Formula	Symmetry	Case	Theory	Remark	Result
Mg2ZnN2	I4/mmm	-	HSE06	-	calculated smallest direct gap 1.404 eV
Al₆GaN₃As₄	#12	-	PBEsol	-	volume 15 Å³/atom
Zn₅MgS₂Te₄	#8	-	PBEsol	doubtful	static dielectric constant 11
Lu2Sn	P63/mmc	-	optB88-vdW	-	density of states within about 0.2 eV of the Fermi level 1.278 states/eV per atom
BiYK₂S₄	#10	[100] axis strained uniaxially by +1.5%	r²SCAN	-	lowest optical phonon at the zone centre (negative if imaginary) 53.48 cm⁻¹
La3AuGa2	P4/mmm	-	optPBE-vdW	-	formation energy -0.7 eV/atom
YK₂O₆I	#225	(001) in-plane biaxial strain of +1%	PBEsol	-	lowest optical phonon at the zone centre (negative if imaginary) 99.27 cm⁻¹
BaCa3Pb8	R32	-	r²SCAN	-	calculated band gap 0.0 eV